First-principles data

Q: What does LAK on r²SCAN geometries give for an O atom (neighbours Zn at 1.89 Å (which has 4 O), Zn at 1.96 Å (5 O), In at 1.98 Å (5 O); 2.5 Å from the defect) at an O vacancy holding one H (charge -1; as H on metal; the missing O was bonded to 4 In; nearest metals Ga at 1.7 Å, In at 1.7 Å, In at 1.8 Å, In at 3.2 Å and Zn at 3.6 Å) in amorphous In-Ga-Zn-O (In:Ga:Zn = 4:1:1) (remark: such values missed their lab check; a learned potential made the glass; it may ionize in a larger cell; metals trap two of the electrons, and in HSE06 such forms are almost never as stable as charge +1)?
A: The quadrupole coupling C_Q of ¹⁷O is -4.37 MHz and the field-gradient asymmetry η is 0.80.

Q: What does r²SCAN + dilute-defect thermodynamics give for Al vacancy in Al3Y in P63/mmc (remark: not checked against measurements)?
A: The effective formation energy at low temperature (stoichiometric crystal) is 1.67 eV.

Task: estimate the DFT (r2SCAN) result for H_O (one H on an O site) in amorphous In-Sn-Zn oxide with In:Sn:Zn = 3:1:2 (two H–In bonds (1.76 Å, 2.10 Å), first O neighbour of H at 2.35 Å, defect in the +1 charge state) (remark: a learned potential made the glass; this method's wavenumbers just missed their lab check).
Answer: highest harmonic wavenumber of H 1721 cm-1 and Bader charge of H -0.40 e

Q: What does RPBE give for a 6-atom Al cluster on bare ZrN(100) (lowest form found, unreacted with the surface) (remark: the same calculation in r2SCAN+rVV10 missed its lab check)?
A: The binding energy per atom against isolated adatoms (positive if bound) is 0.28 eV, the energy per atom relative to the bulk metal is 0.19 eV, the binding energy per atom against free atoms (positive if bound) is 2.97 eV, the energy to split into adsorbed clusters of 4 and 2 atoms is -0.10 eV and the energy to split into adsorbed clusters of 3 and 3 atoms is 0.25 eV.

Q: What does RPBE//r²SCAN+rVV10 give for the reaction AsH2C(CH3)3(g) → AsHC(CH3)3* + H* (dissociative adsorption) at two neighbouring rebonded atoms at a step's foot (bare Si and bare Si) on clean Si(001)-(2×1) with rebonded SB steps (surface supercell of 4.73 nm²) (remark: r2SCAN+rVV10 missed its lab check on barriers; a structure isn't fully relaxed; its electronic state is in doubt; the steps were kept buckled, though a level form with spins is lower in some methods)?
A: The reverse barrier is 1.16 eV.

Task: estimate the PBEsol (partly with r²SCAN force constants) + T-matrix and Boltzmann transport result for C-site Fe (Fe_C) in beta-SiC (q = +2, spin moment 2 μB, Fe relaxed off-site into an interstitial-vacancy-like configuration, without phonon-carrier scattering) (remark: the same calculation in r2SCAN missed its lab check on dopants that give free carriers; the defect's scattering is probably a little low; leaves out scattering by the defect's spin or reorientation; may not be converged in the phonon mesh; from a small supercell, whose images affect the defect strongly; rough, as it relaxed to another structure than r2SCAN's; that move may be an artifact of one k-point; rough, as its distortion may be an artifact of one k-point; sensitive to a small gap between the defect's levels).
Answer: lattice thermal conductivity at 300 K (1e17 defects/cm³) 480 W/(m K), lattice thermal conductivity at 300 K (1e18 defects/cm³) 454 W/(m K), lattice thermal conductivity at 300 K (1e19 defects/cm³) 330 W/(m K) and lattice thermal conductivity at 300 K (1e20 defects/cm³) 148 W/(m K)

Task: estimate the DFT (PBEsol) result for Hf5Ge3 in P6_3/mcm, No. 193 (structure optimized with r2SCAN).
Answer: ballistic conductance per area (across the (0001) plane) 0.392 ×10¹⁵ S/m², ballistic conductance per area (across the (10-10) plane) 0.257 ×10¹⁵ S/m², ballistic conductance per area (across the (11-20) plane) 0.255 ×10¹⁵ S/m² and ballistic conductance per area (across the (10-11) plane) 0.365 ×10¹⁵ S/m²

Task: estimate the HSE06 on r²SCAN geometries result for an In atom (bonded to 6 O at 2.08 to 2.58 Å) in amorphous In-Ga oxide (In:Ga = 3:1) (defect-free, quenched sample 2) (remark: such values missed their lab check, which had only other elements; a learned potential made the glass; the sign means little, as η is near 1).
Answer: quadrupole coupling C_Q of ¹¹⁵In -313 MHz

Q: What does LAK on r²SCAN geometries give for an O atom (bonded to 2 In and 1 Ga at 1.80 to 2.19 Å) in amorphous In-Ga oxide (In:Ga = 1:1) (defect-free, quenched sample 3) (remark: such values missed their lab check; a learned potential made the glass)?
A: The quadrupole coupling C_Q of ¹⁷O is 4.62 MHz.

Task: estimate the r²SCAN + T-matrix and Boltzmann transport result for Al-site B (B_Al) in AlAs (with 1 × 10²⁰ cm⁻³ of charge-neutral defects) (remark: this method missed its lab check).
Answer: lattice thermal conductivity at 300 K (free paths limited by boundaries to 20 nm) 7.56 W/(m K), lattice thermal conductivity at 300 K (free paths limited by boundaries to 100 nm) 17.7 W/(m K) and lattice thermal conductivity at 300 K (free paths limited by boundaries to 1000 nm) 37.5 W/(m K)

Q: What does r²SCAN+rVV10 give for Rh adatom at a close-packed Ta(110) step (remark: this method missed its lab check on barriers; the program warned about an electronic state; the slab's magnetism may be an artefact)?
A: The hopping barrier on the upper terrace is 0.634 eV, the barrier for descending the step by a hop, from its upper edge is 1.611 eV, the Ehrlich-Schwoebel barrier by a hop (descent saddle less terrace saddle) is 1.015 eV, the barrier for descending the step by exchange, from its upper edge is 0.907 eV and the Ehrlich-Schwoebel barrier by exchange (descent saddle less terrace saddle) is 0.311 eV.

Task: estimate the r²SCAN+rVV10//rev-vdW-DF2 result for TaNBr2 on N-terminated ε-TaN(10-11) (remark: the same calculation in rev-vdW-DF2 missed its lab check).
Answer: formation energy (against Ta(s), HBr(g), NH3(g) and H2(g)) -5.92 eV

Q: What does DFT (r2SCAN) give for a Ga atom (bonded to 5 O; to 6 O without the defect; 2.23 Å from the defect) at an O vacancy (charge +2; the missing O was bonded to 4 Ga; nearest metals Ga at 2.2 Å, Ga at 2.2 Å, Ga at 2.5 Å, Ga at 2.7 Å and Ga at 3.5 Å) in amorphous In-Ga oxide (In:Ga = 1:5) (remark: such values missed their lab check; a learned potential made the glass)?
A: The quadrupole coupling C_Q of ⁷¹Ga is 17.5 MHz and the field-gradient asymmetry η is 0.47.

Task: estimate the PBE0-D3(BJ)//ωB97X-D3(BJ) result for the SiCl2⁻ + NCO channel of dissociative attachment to SiCl2(NCO) in the gas phase (remark: not checked against measurements).
Answer: thermochemical threshold energy at 0 K 2.00 eV

Task: estimate the r²SCAN+rVV10 result for the reaction N-H* + N-SiH2Cl* → (N)2SiH2* + HCl (later ligand exchange; following N-H* + SiH2Cl2 → N-SiH2Cl* + HCl; the grafted Si is bonded to one NH of the surface) on beta-Si3N4 (0001) surface, 6.0 NH2/nm² + 6.0 NH/nm² (surface supercell of 1.50 nm²) (remark: not checked against measurements; may be largely strain; other bonds change too).
Answer: reaction energy (to the separated products) 1.93 eV, reaction energy (to the adsorbed products, before desorption) 0.87 eV and desorption energy of the gaseous product 1.06 eV

Task: estimate the HSE06 ΔSCF on r²SCAN geometries result for a Zn atom (neighbours O at 1.93, 1.95 and 2.00 Å; H at 1.69 Å; nearest metal Zn at 2.85 Å; 1.69 Å from the defect) at an O vacancy holding one H (charge +1; as H on metal; the missing O was bonded to 2 In and 2 Zn; nearest metals Zn at 1.8 Å, In at 2.2 Å, In at 2.4 Å, Zn at 2.6 Å and Zn at 3.0 Å) in amorphous oxide of In and Zn in the atomic ratio 1:3 (remark: not checked against measurements; a learned potential made the glass; without the cell's charged background, about 0.2 eV higher per unit of positive charge).
Answer: core-level Zn 2p binding-energy shift (relative to its element's mean in the defect-free film) 0.27 eV

Task: estimate the DD-PBE0 result for H_i defect in amorphous In-Ga-Zn oxide, cation ratio In:Ga:Zn = 1:4:1 (remark: a learned potential made the glass; not checked against measurements).
Answer: standard deviation over sites of the transition level (+1/-1, counting only the hydride at -1) 0.27 eV

Q: What does LAK on r²SCAN geometries give for an O atom (bonded to 1 In, 1 Ga and 1 Zn; 3.52 Å from the defect) at an O vacancy holding one H (charge +1; as H on metal; the missing O was bonded to 2 In, 1 Ga and 1 Zn; nearest metals Ga at 1.8 Å, In at 2.1 Å, Zn at 2.5 Å, In at 2.5 Å and In at 3.6 Å) in amorphous In-Ga-Zn-O (In:Ga:Zn = 2:3:1) (remark: such values missed their lab check; a learned potential made the glass)?
A: The quadrupole coupling C_Q of ¹⁷O is 5.04 MHz.

Task: estimate the r²SCAN ΔSCF on r²SCAN+rVV10 geometries result for a C atom (in C9H24HfN3; bonded to 2 H, N and C; one of 3 alike) of the adsorbed product of the step N-H* + Hf(NEtMe)4 → N-Hf(NEtMe)3* + HNEtMe on SiO2(101) (α-cristobalite, 4.9 NH2 nm⁻²) (coverage = 0.61/nm2) (remark: its lab check passed, but had no case like this; one of several forms of this termination; the surface is metastable, as it has a lower form; the product may have lower forms).
Answer: core-level C 1s binding energy (from the vacuum level of the adsorbate-free surface, calibrated to one measured line) 289.84 eV

Q: What does hybrid DFT (HSE06) give for Sb-site B (B_Sb) in GaSb (charge state -2)?
A: The distance from B to Ga (the 4 nearest Ga) is 2.13 Å and the stretching force constant between B and Ga (the 4 nearest Ga) is 6.3 eV/Å².

Q: What does LAK + Boltzmann transport with a constant mean free path give for Pt2Ga3 in P-3m1 (r2SCAN structure) (remark: the same calculation in r2SCAN missed its lab check)?
A: The apparent carrier density from the size of the mean Hall coefficient at 295 K is 1.49 ×10²² cm⁻³ and the Hall mobility at 295 K per nm of mean free path is 2.45 cm²/(V s).

Q: What does DFT (r2SCAN) give for Rh3W in P6_3/mmc, No. 194 (remark: not checked against measurements)?
A: The Fermi surface area summed over both spins is 30.0 Å⁻², the mean Fermi velocity is 4.27 ×10⁵ m/s and the density of states at the Fermi level is 0.768 states/(eV atom).

Q: What does HSE06-D3(BJ)//r²SCAN+rVV10 give for the reaction O-[C6H11]* + MoO2Cl2 → O-MoOCl2(O[C6H11])* at a full inhibitor layer of 3-hexyne (bound by hexyne + H* → C6H11*; 2.5 per nm²) on amorphous HfO2 with 6.7 OH per nm² (1.19 nm² cell) (remark: not checked against measurements; from a constrained structure, not a true saddle; one patch of a glass that a learned potential made)?
A: The transition-state energy (relative to the separated reactants) is 1.34 eV and the activation barrier (from the adsorbed state) is 1.85 eV.

Q: What does transition-state theory on optB88-vdW//r²SCAN+rVV10 (no better than guessing on published processes) give for the initial uptake of dichlorobis(cyclopentadienyl)hafnium with no inhibitor on bare C54-TiSi2(001) vs. a-SiO2 (4.1 OH/nm²) (P_prec = 10 Pa) (remark: r2SCAN+rVV10 missed its lab check on sticking probabilities; first steps on ideal surfaces, not a film's selectivity; one patch of a glass that a learned potential made; the reference surface relaxed to a lower form; the slab has a lower form; this approach missed its lab check on selectivity; uptake on SiO2 may be too low; uptake on TiSi2(001) may be too high)?
A: The log10 of the uptake rate on TiSi2(001) over that on SiO2 (250 °C) is 2.2 and the log10 of the uptake rate on TiSi2(001) over that on SiO2 (350 °C) is 3.0.

Task: estimate the transition-state theory with Eckart tunneling on ωB97M-V//ωB97X-D3(BJ) result for the gas-phase reaction NbF5 + CH3OH → Nb(CH3O)F4 + HF (remark: this method missed its lab check on rates).
Answer: log10 of the reaction probability per collision (100 °C, high-pressure limit) -4.6, log10 of the reaction probability per collision (200 °C, high-pressure limit) -4.6, log10 of the reaction probability per collision (300 °C, high-pressure limit) -4.6 and log10 of the reaction probability per collision (400 °C, high-pressure limit) -4.6

Task: estimate the HSE06 on r²SCAN+rVV10 geometries result for (Y, Ta) co-doped monoclinic ZrO2 (P21/c) with 6.25% Y and 6.25% Ta on the cation sites (relaxed lattice parameters and positions (zero stress), one Zr28Y2Ta2O64 SQS, no configurational averaging) (remark: not checked against measurements).
Answer: energy relative to the polar Pca21 phase -55.5 meV per formula unit

Task: estimate the a mean-field microkinetic model on rev-vdW-DF2 (worse than guessing on published processes) result for thermal ALD of Ru on Ru(0001) from Ru(cymene)(chd), then O2 (doses: 10 Pa for 2 s then 100 Pa for 10 s, with 5 s purges, chd: 1,3-cyclohexadiene, cymene: p-cymene) (remark: this model missed its lab check; the model has no sink for the precursor's carbon, so any that stays limits growth; rests on which adsorbates are assumed to crowd each other; the precursor may go on decomposing, so the real window may end far lower; the film may be impure).
Answer: lowest temperature of the ALD window (scanned from 50 to 400 °C) 300 °C

Q: What does r²SCAN ΔSCF on r²SCAN+rVV10 geometries give for a surface Ni atom (bonded to 4 Si, and to Cl of the adsorbate; 0.1 Å above the adsorbate-free surface's top heavy atom) beside reacted SiCl4 (split into Cl3Si (on Ni and Si) and Cl (on Si)) on bare NiSi(010), in the setting Pnma, whose b is the shortest axis (coverage 0.89 per nm²) (remark: its lab check passed, but had no case like this; the thin slab distorts; the surface is metastable, as it has a lower form; other products may be lower)?
A: The core-level Ni 2p3/2 binding-energy shift (relative to the substrate's own line) is -0.89 eV, the initial-state part of the Ni 2p3/2 shift (relative to the substrate's own line) is -0.88 eV and the final-state (screening) part of the Ni 2p3/2 shift (relative to the substrate's own line) is -0.01 eV.

Task: estimate the DFT (PBEsol) result for Ni solute atom at the [001] symmetric tilt Σ5 (310) grain boundary in face-centred cubic Rh (1 solute atom per 0.91 nm²) (remark: only its sign in r2SCAN was checked against measurements).
Answer: Rice-Wang change in the work of separation per solute atom (negative if embrittling) (solute at its most stable site on either fracture surface) -0.21 eV

Task: estimate the HSE06 (partly with r²SCAN force constants) + T-matrix and Boltzmann transport result for O on As's site in zinc-blende GaAs in F-43m (charge -1, O relaxed off the site, no free-carrier scattering, 1e20 defects/cm³) (remark: the same calculation in r2SCAN missed its lab check on dopants that give free carriers; the defect's scattering is probably a little low; from a small supercell, whose images affect the defect strongly).
Answer: lattice thermal conductivity at 200 K 19.3 W/(m K), lattice thermal conductivity at 400 K 13.0 W/(m K) and lattice thermal conductivity at 600 K 10.0 W/(m K)

Task: estimate the DFT (r2SCAN) result for an O atom (bonded to 1 In, 1 Ga and 1 Zn; 3.88 Å from the defect) at interstitial H (charge +1; as a hydroxyl; nearest metals Ga at 2.4 Å, Zn at 2.6 Å, In at 2.7 Å, Ga at 2.8 Å and In at 2.9 Å) in amorphous In-Ga-Zn oxide (In:Ga:Zn = 2:2:1) (remark: such values missed their lab check; a learned potential made the glass).
Answer: quadrupole coupling C_Q of ¹⁷O 4.80 MHz and field-gradient asymmetry η 0.48

Task: estimate the r²SCAN with semicore states result for an O atom (bonded to 1 In, 1 Ga and 2 Zn at 1.93 to 2.16 Å) in amorphous InGaZnO4 (defect-free, quenched sample 6) (remark: such values missed their lab check; a learned potential made the glass).
Answer: quadrupole coupling C_Q of ¹⁷O -1.08 MHz